First-principles data

## RbPb₂PBr₂ [P6̄m2, No. 187], +2% isotropic strain within the (0001) plane
r2SCAN results
min. optical phonon freq. at Γ (imag. as negative): 28.25 cm^-1

## H₂SnWO₆ [R3̄, No. 148]
PET-OMAD-S (machine-learned potential) results
min. optical phonon freq. at Γ (imag. as negative): -1367 cm^-1

## VSi₂ (vanadium disilicide) [I4/mmm, No. 139]
PBE results
remark: doubtful: differences from other cells or methods may come from unequal k-meshes, smearings or other settings
min. optical phonon freq. at Γ (imag. as negative): 292.7 cm^-1

## geikielite (magnesium titanium trioxide)
r2SCAN results
min. optical phonon freq. at Γ (imag. as negative): 226.8 cm^-1
direction-averaged optical dielectric constant: 4.384
mean long-wavelength refractive index: 2.094
Δn (n_e − n_o): -0.272
experimental value: refractive index 2.19 (geikielite (hexagonal), mean index)

## InTe [P63/mmc]
vdW-DF-cx results
min. optical phonon freq. at Γ (imag. as negative): 20.80 cm^-1

## spinel cadmium aluminum oxide [Fd3̄m, No. 227], -0.8% [001] uniaxial strain
PBEsol results
min. optical phonon freq. at Γ (imag. as negative): 135.5 cm^-1
direction-averaged optical dielectric constant: 3.747
mean long-wavelength refractive index: 1.936
Δn (n_e − n_o): -0.005

## low cristobalite (silicon(IV) oxide), under an applied pressure of 1.5 GPa
PET-OMat-S (machine-learned potential) results
min. optical phonon freq. at Γ (imag. as negative): 39.93 cm^-1

## ZrTiCrN3 [P3m1]
MACE-MPA-0 (machine-learned potential) results
remark: not the ground state
min. optical phonon freq. at Γ (imag. as negative): 100.1 cm^-1

## rock salt hafnium(IV) carbide [Fm3̄m, No. 225], +2.25% [001]/[110] shear strain
PET-MAD-S 1.6 (machine-learned potential) results
min. optical phonon freq. at Γ (imag. as negative): 407.8 cm^-1

## InSe (indium(II) selenide) [I4/mcm, No. 140]
PBEsol results
min. optical phonon freq. at Γ (imag. as negative): -43.58 cm^-1

## CdPb₃TeSe₃ [Cm, No. 8]
MACE-MPA-0 (machine-learned potential) results
remark: doubtful
min. optical phonon freq. at Γ (imag. as negative): 23.79 cm^-1

## Hg₆SeS₂Te₃ [P31m, No. 157]
Stillinger-Weber (force field) results
min. optical phonon freq. at Γ (imag. as negative): 43.66 cm^-1

## NbSe2, sheet
PBEsol results
min. optical phonon freq. at Γ (imag. as negative): 129.7 cm^-1

## CaCu5-type SrCu₅, -3% isotropic strain within the (0001) plane
r2SCAN results
min. optical phonon freq. at Γ (imag. as negative): 81.21 cm^-1

## CSn₂N₄ [Pm, No. 6]
PET-OMat-S (machine-learned potential) results
min. optical phonon freq. at Γ (imag. as negative): -700.0 cm^-1

## Zr₄Co₄BiSb₃ [P4̄3m, No. 215]
PBE results
min. optical phonon freq. at Γ (imag. as negative): 83.94 cm^-1
Δn (n_e − n_o): 0.000

## V₂NbTa₂C₅ [Imm2, No. 44]
PET-OMAD-S (machine-learned potential) results
min. optical phonon freq. at Γ (imag. as negative): 87.98 cm^-1

## TiPdSi4 [R-3m]
PET-OMat-S (machine-learned potential) results
min. optical phonon freq. at Γ (imag. as negative): 102.9 cm^-1

## ZnPbPAs [P3m1]
LDA results
min. optical phonon freq. at Γ (imag. as negative): 39.20 cm^-1

## TaAs (tantalum monoarsenide) [I4₁md, No. 109]
PBE results
min. optical phonon freq. at Γ (imag. as negative): 120.7 cm^-1

## KLaRu₂O₆ [P4/mmm, No. 123]
SevenNet-l3i5 (machine-learned potential) results
min. optical phonon freq. at Γ (imag. as negative): 40.98 cm^-1

## GaAlNP [P3m1, No. 156]
PET-OMat-S (machine-learned potential) results
min. optical phonon freq. at Γ (imag. as negative): 108.7 cm^-1

## KLaO₂ [R3̄m, No. 166]
PET-OMat-S (machine-learned potential) results
min. optical phonon freq. at Γ (imag. as negative): 82.61 cm^-1

## Pb₂TiSnO₆ [P4/mmm, No. 123]
AM05 results
min. optical phonon freq. at Γ (imag. as negative): -179.3 cm^-1